Task: estimate the r2SCAN meta-GGA result for copper on the zinc sublattice at a threading screw dislocation with b = [0001] in zinc(II) oxide (P63mc, No. 186) (Burgers vector b = [0001], ξ ∥ [0001], most stable core structure found, defect spacing of 10.4 Å along the dislocation line).
Answer: nearest-neighbour distance of Cu in the bulk, charge state 0 1.89 angstrom, Löwdin charge of Cu in the bulk, charge state 0 1.22 e, Hirshfeld moment on the Cu atom in the bulk crystal (q = 0) 0.70 Bohr magnetons and defect-induced volume change upon relaxation in the bulk, charge 0 -0.3 Å3

Task: estimate the r2SCAN+rVV10 result for a perovskite BaZrO3 supercell of 8 formula units with 1 Zr replaced by Al and another 1 by Ta (lowest arrangement found, stress-free, space group Pm-3m) (remark: not checked against measurements).
Answer: mean Ta–X distance (X = bonded atom) 2.002 angstrom, shortest bond distance involving tantalum 2.002 angstrom, effective coordination number (ECoN) of Ta 6, maximum Ta displacement from the ideal position 0.00 angstrom and maximum O displacement from the ideal position 0.07 angstrom

Q: What does r2SCAN+rVV10 give for the removal of one surface atom as WBr4(g) on bare W(110) following bromine adsorption, 7.1 × 10¹⁴ cm⁻² Br added (simulation cell with a 0.85 nm² cross-section parallel to the surface) (remark: not checked against measurements; an upper bound)?
A: The energy of removal at the most favourable site found, using surface ligands where any are needed is 9.91 eV.

Task: estimate the HSE06 on r2SCAN+rVV10 geometries result for Sb-doped 2H-WSe2 (P63/mmc) with 2.08% of Se sites substituted (6.7×10²⁰ cm⁻³) (bulk layered host at its undoped r2SCAN+rVV10 lattice constants, regularly spaced neutral dopants, without spin-orbit effects) (remark: not checked against measurements).
Answer: p/NA 1 and theoretical undoped band-gap energy Eg0 1.497 eV

Q: What does DD-RSH-CAM give for As on In's site in InAlP2 (P-4m2)?
A: The (2+/+) charge transition level above the VBM is 0.83 eV, the (2+/+) charge transition level below the CBM is 1.54 eV, the (+/0) charge transition level above the VBM is 1.19 eV and the (+/0) charge transition level below the CBM is 1.18 eV.

Q: What does r2SCAN+rVV10 give for antipolar o-Hf0.5Zr0.5O2 (Pbca) with Ti substituted at 12.5% of the cation sites (in-plane lattice fixed to the polar phase's (111) plane at 0% biaxial strain, most stable orientation of this phase, one Hf14Zr14Ti4O64 special quasirandom structure) (remark: not checked against measurements)?
A: The theoretical E_gap (counting any defect levels) is 3.32 eV.

Task: estimate the harmonic transition-state theory on r2SCAN+rVV10//rev-vdW-DF2 result for the reaction SiN(CH3)2* + H* → HN(CH3)2* + Si* on Sc/Si-terminated ScSi(010) (axes c < a < b) (remark: the same calculation in rev-vdW-DF2 missed its lab check on barriers; a lower path, on which other bonds change too, may exist).
Answer: log10 of the forward reaction rate per site in s⁻¹ at unit coverages and 200 °C -7.4, log10 of the forward reaction rate per site in s⁻¹ at unit coverages and 300 °C -3.8, log10 of the forward reaction rate per site in s⁻¹ at unit coverages and 400 °C -1.2 and log10 of the reverse rate constant in s⁻¹ at 300 °C, per site at unit coverages -4.5

Q: What does HSE06 hybrid DFT give for the O-N pair (OC–NC) in 4H-silicon carbide (C(h)–C(h) pair, M = 1 μB (q = +2), M = 0 μB (q = +1), metastable at q = +1) (remark: the pair isn't bound at some charges; such barriers missed their lab check, and real ones can be far lower)?
A: The height of the crossing point above the initial-state minimum in the configuration coordinate diagram, hole capture at q = +1 is 0.10 eV and the activation barrier for capture of a hole at charge +1, Marcus model is 0.25 eV.

Task: estimate the r2SCAN+rVV10 result for Ta_W in freestanding 1L WS2 (2H phase, biaxial strain ε = +4%) (remark: a lower bound, as the guest's own compounds aren't counted; not checked against measurements).
Answer: formation energy of the neutral defect under W-rich conditions, with μ_Ta referenced to bcc Ta -1.24 eV and formation energy of the neutral defect under S-rich conditions, with μ_Ta referenced to bcc Ta -3.64 eV

Task: estimate the HSE06 hybrid DFT result for the Si-P pair (SiIn–PIn) in cubic indium(III) phosphide (F-43m, No. 216) (minimum-energy configuration at every charge state).
Answer: (+2/+1) charge transition level above the VBM at -1.5% hydrostatic volume change 0.462 eV, (+2/+1) charge transition level above the VBM at +1.5% hydrostatic volume change 0.477 eV, Ev-referenced +2/+1 charge-state transition energy at -2% biaxial strain in the (001) plane, most favourable orientation 0.319 eV, Ev-referenced +2/+1 charge-state transition energy at +2% biaxial strain in the (001) plane, most favourable orientation 0.252 eV, thermodynamic transition level (+2/+1) relative to the valence band maximum, uniaxial stress along [110] giving -1% strain, energetically preferred orientation 0.392 eV and thermodynamic transition level (+2/+1) relative to the valence band maximum, uniaxial stress along [110] giving +1% strain, energetically preferred orientation 0.370 eV

Q: What does HISS give for a C dangling bond (backed by three Si) near the interface of SiO2 on the polar faces of 4H-SiC (0.8 Å into the 4H-SiC from interface 2, the C face, (000-1), of 4H-SiC against SiO2, total charge 0, reaction: C-H → bare C + H on a nearby anion) (remark: one path at one site in one model; the products have a lower arrangement; the same calculation in HSE06 missed its lab check)?
A: The reverse activation energy is 0.14 eV and the reaction energy, ΔE is 2.62 eV.

Q: What does r2SCAN meta-GGA give for a Hf dopant on a Nb site (HfNb) in niobium monocarbide (Fm-3m, No. 225)?
A: The Bader charge on Hf is 2.03 e, the μ(Hf) is 0 Bohr magnetons, the Ω_rel is 2.1 Å3 and the closest Hf-C contact is 2.25 angstrom.